First-principles data

monoclinic AlGaB₂Sb₃As in #6 was studied in HSE, where its calculated VBM–CBM gap equals 0.6 eV.